First-principles data

crystal	space group	case	theory	remark	result
α-quartz SiO2	P3221	C on O's site next to interstitial Na, charge -1	r2SCAN	such values missed their lab check	initial-state Si 2p binding-energy shift from the perfect crystal (one atom 3.3 Å from the defect's centre) -1.74 eV; initial-state O 1s binding-energy shift from the perfect crystal (one atom 3.4 Å from the defect's centre) -1.13 eV; initial-state Si 2p binding-energy shift from the perfect crystal (one atom 3.7 Å from the defect's centre) -1.77 eV; initial-state O 1s binding-energy shift from the perfect crystal (one atom 3.9 Å from the defect's centre) -1.16 eV; initial-state Si 2p binding-energy shift from the perfect crystal (one atom 4.0 Å from the defect's centre) -2.19 eV; initial-state O 1s binding-energy shift from the perfect crystal (one atom 4.1 Å from the defect's centre) -0.94 eV
aqueous-phase scission of the Si–Si bond in SiH3-SiH3 (a molecular model of silicon) by HF	-	with 3 extra explicit water molecules and 1 M etchant, via an associative route	DLPNO-CCSD(T)/CBS//B3LYP-D4 plus ωB97M-V/SMD solvation	this method missed its lab check; in ωB97M-V/SMD it lies below a neighboring minimum, so is no barrier from that side	Gibbs energy of the first transition state relative to the separated reactants (Si-F forms and 2 H transfers, 25 °C) 99.7 kJ/mol
GaN (gallium mononitride)	-	complex formed by a Ga-site vacancy and Sn on the Ga site, N↑ − N↓ equivalent to 2 μB at q = 0 and 1 μB at q = -1	DD-r2SCAN	such values missed their lab check	vertical emission energy if radiative (electron capture at charge 0) 1.21 eV; vertical photoionization energy (electron release from charge -1) 2.49 eV; vertical emission energy if radiative (hole capture at charge -1) 1.20 eV; vertical photoionization energy (hole release from charge 0) 2.48 eV
gaseous Ta(GeH3)Cl4	-	name: tetrachloro(germyl)tantalum	ωB97X-D3(BJ)	-	Ta-Ge distance 2.643 Å; shortest Ta-Cl distance (center to ligand) 2.270 Å; longest Ta-Cl distance (center to ligand) 2.296 Å; smallest Cl-Ta-Cl angle 94 degrees; largest Cl-Ta-Cl angle 161 degrees; smallest Cl-Ta-Ge angle 79 degrees
amorphous phase of In-Ga-Zn-O with 1:3:6 cation stoichiometry	-	O atom (neighbours Ga at 1.85 Å (which has 4 O), Ga at 1.96 Å (4 O), Zn at 2.05 Å (4 O), Zn at 2.13 Å (5 O)), no defects, quench #1, broadening = 1 eV, energy calibrated to expt. ZnO peak	r2SCAN with a full core hole	such values missed their lab check; a learned potential made the glass	onset of the O K-edge absorption (where the cross-section reaches 0.25 Mb) 532.83 eV; centroid of the O K-edge absorption (over 528 to 548 eV) 538.60 eV; peak energy of the O K-edge absorption (1st of 2 peaks) 535.3 eV; peak energy of the O K-edge absorption (2nd of 2 peaks) 543.5 eV
gaseous Se(OH)2	-	-	PBE0-D3(BJ)	-	Se-O distance (centre to ligand) 1.783 Å; intrinsic atomic orbital charge on the central Se 0.67 e; Bader charge on the central Se 0.97 e
Al-terminated θ-CuAl2(001) surface with one Al atom at 2.3 Å depth replaced by B	-	optimized geometry has B off its nominal site	BEEF-vdW on rescaled rev-vdW-DF2 geometries	the same calculation in rev-vdW-DF2 missed its lab check on pure metals; metastable, as a structure with a displaced host atom lies lower; reference state: run without spin, though it may be magnetic	segregation energy (from the like site 4.7 Å deep, negative if this site is favored) 0.08 eV
missing oxygen atom in an amorphous InGaZnO4 network quenched at 3 K/ps	-	realization no. 8 of the 168-atom cell, electron chemical potential at the CBM, atomic reference ½O2	HSE06 (relaxed in HSE06)	a learned potential made the glass; not checked against measurements; corrected for the glass's own relaxation	formation energy at the most stable site (charge +2) 2.16 eV
h-BN	P63/mmc	vacancy of N, at the measured lattice, charge -1, atom: B with 2 N at 1.57 Å and 2 B at 2.03 to 2.06 Å, 1.1 Å from the defect	r2SCAN ΔSCF	such values missed their lab check, which had only other elements	core-level B 1s binding-energy shift (relative to the perfect crystal) -1.91 eV; initial-state part of the B 1s shift (relative to the perfect crystal) -0.62 eV; final-state (screening) part of the B 1s shift (relative to the perfect crystal) -1.29 eV
amorphous phase of In-Ga-Zn-O with 3:2:1 cation stoichiometry	-	Ga atom (bonded to 5 O at 1.81 to 2.01 Å), pristine, quenched model 1	r2SCAN	such values missed their lab check; a learned potential made the glass; the sign means little, as η is near 1	quadrupole coupling C_Q of ⁷¹Ga 22.8 MHz; field-gradient asymmetry η 0.93
SrNi2P2 (strontium nickel phosphide)	I4/mmm	-	r2SCAN	-	lattice constant a 3.886 Å; lattice constant c 11.114 Å
otherwise H-passivated (110) surface of Si	-	band of the antisymmetric Ge-H stretch of GeH3 bonded to Si (one mode per cell) at the reacting site after the step GeH4(g) → GeH3* + H* (at two bonded surface atoms (bare Si and bare Si)), 1.3 nm² per periodic cell	rev-vdW-DF2	not checked against measurements; the product may have lower forms	infrared intensity (per cell, field normal to the surface) 0.2 km/mol